* GaAlAs2 [P2/m]: DFT-PBEsol formation energy -0.17 eV per atom
* Ba3SrAu2O4I2 [Cm]: SevenNet-l3i5 (machine-learned potential) formation energy -1.93 eV per atom
* rhombohedral F6 Fr1 Os1 [R3̄m]: MS0 formation energy -2.07 eV per atom
* orthorhombic B4 Pt1 Ti3 [Pmmm]: DFT-PBEsol formation energy -1.05 eV per atom
* Na2BaSrAs2 [P-4m2]: r2SCAN+D3(BJ) formation energy -1.04 eV per atom
* tetragonal Co2 Ni1 Ru5 [I4/mmm]: DFT-PBEsol formation energy 0.17 eV per atom
* Ga3AlAs3Sb [Amm2]: DFT-PBEsol formation energy -0.27 eV per atom
* HfPt2 [Cmcm]: AM05 formation energy -1.03 eV per atom
* tetragonal Ta1 Ti2 W5 [I4/mmm]: DFT-PBEsol formation energy -0.03 eV per atom
* hexagonal As1 Cl1 Se1 [P6₃mc]: RPA@r2SCAN (remark: doubtful: it includes the strain energy of another functional's geometry) formation energy -0.38 eV per atom
* cubic Al1 Cu4 Mg1 [F4̄3m]: rVV10 formation energy -0.12 eV per atom
* orthorhombic Ca1 Pt2 Y1 [Amm2]: DFT (r2SCAN) formation energy -1.16 eV per atom
* orthorhombic yttrium orthovanadate [Cmcm]: r2SCAN+rVV10 formation energy -3.23 eV per atom
* cubic Mo1 Ta1 Ti1 W1 [F4̄3m]: PET-OMat-S (machine-learned potential) formation energy -0.06 eV per atom
* cubic Ag1 Cu1 Sc1 Sn1 [F4̄3m]: r2SCAN+rVV10 formation energy -0.29 eV per atom
* cubic Ge1 Ir1 Li1 Zr1 [F4̄3m]: RPA@r2SCAN formation energy -0.78 eV per atom
* tetragonal Ca2 Cl2 F1 H1 [P4̄m2]: RPA@r2SCAN formation energy -2.60 eV per atom
* In3Al2PSb4 [R3m]: r2SCAN+SOC formation energy -0.27 eV per atom
* trigonal Al2 Ge1 Ni2 [P3̄m1]: DFT-PBEsol formation energy -0.50 eV per atom
* orthorhombic Al1 As4 B2 Ga1 [Amm2]: vdW-DF2 formation energy -0.01 eV per atom
* rhombohedral Ag2 Hf1 I6 [R3̄]: r2SCAN+D3(BJ) formation energy -0.93 eV per atom
* Sc3IrGa2AlGe2 [Amm2]: DFT (LDA) (remark: doubtful: it includes the strain energy of another functional's geometry) formation energy -0.87 eV per atom
* cubic Pd1 Pt7 [Fm3̄m]: TM formation energy -0.01 eV per atom
* tetragonal Al1 Cu2 In1 Te4 [I4̄]: DFT (r2SCAN) formation energy -0.39 eV per atom